DFT (r2SCAN) run on Mn2Se4Si olivine finished: rms displacement u_rms of Se along [100] at T = 298 K = 0.103 angstrom, rms displacement u_rms of Se along [010] at T = 298 K = 0.104 angstrom, Se c-axis RMS displacement at 298 K = 0.094 angstrom
DFT (r2SCAN) run on BaIrF6 (barium hexafluoroiridate(IV)) in R-3 finished: Ba c-axis RMS displacement at 298 K = 0.097 angstrom, √⟨u_⊥c²⟩ of Ba at 298 K = 0.102 angstrom, Ir c-axis RMS displacement at 298 K = 0.084 angstrom, √⟨u_⊥c²⟩ of Ir at 298 K = 0.087 angstrom, F c-axis RMS displacement at 298 K = 0.123 angstrom, √⟨u_⊥c²⟩ of F at 298 K = 0.124 angstrom
r²SCAN+rVV10 run on AgBiP2S6 in P-1 finished: rms displacement u_rms of P along [100] at T = 298 K = 0.098 angstrom, rms displacement u_rms of P along [010] at T = 298 K = 0.099 angstrom, P c-axis RMS displacement at 298 K = 0.099 angstrom, rms displacement u_rms of S along [100] at T = 298 K = 0.113 angstrom, rms displacement u_rms of S along [010] at T = 298 K = 0.117 angstrom, S c-axis RMS displacement at 298 K = 0.117 angstrom
DFT (r2SCAN) run on Gd3O7Sb in Cmcm finished: rms displacement u_rms of Gd along [100] at T = 298 K = 0.089 angstrom, rms displacement u_rms of Gd along [010] at T = 298 K = 0.067 angstrom, Gd c-axis RMS displacement at 298 K = 0.064 angstrom, rms displacement u_rms of Sb along [100] at T = 298 K = 0.054 angstrom, rms displacement u_rms of Sb along [010] at T = 298 K = 0.050 angstrom, Sb c-axis RMS displacement at 298 K = 0.048 angstrom
r²SCAN+rVV10 run on ZnWO4 (zinc tungstate) in C2/c finished: rms displacement u_rms of O along [100] at T = 298 K = 0.086 angstrom, rms displacement u_rms of O along [010] at T = 298 K = 0.095 angstrom, O c-axis RMS displacement at 298 K = 0.090 angstrom
r²SCAN+U run on CrO6TeTm in P-31c finished: O c-axis RMS displacement at 298 K = 0.076 angstrom, √⟨u_⊥c²⟩ of O at 298 K = 0.071 angstrom
DFT (r2SCAN) run on GaO6ScZn3 in R3m finished: Zn c-axis RMS displacement at 298 K = 0.081 angstrom, √⟨u_⊥c²⟩ of Zn at 298 K = 0.082 angstrom, Sc c-axis RMS displacement at 298 K = 0.082 angstrom, √⟨u_⊥c²⟩ of Sc at 298 K = 0.062 angstrom, Ga c-axis RMS displacement at 298 K = 0.077 angstrom, √⟨u_⊥c²⟩ of Ga at 298 K = 0.064 angstrom
r²SCAN+U run on CaO6W2 in C2/m finished: rms displacement u_rms of Ca along [100] at T = 298 K = 0.092 angstrom, rms displacement u_rms of Ca along [010] at T = 298 K = 0.097 angstrom, Ca c-axis RMS displacement at 298 K = 0.080 angstrom, rms displacement u_rms of W along [100] at T = 298 K = 0.064 angstrom, rms displacement u_rms of W along [010] at T = 298 K = 0.070 angstrom, W c-axis RMS displacement at 298 K = 0.084 angstrom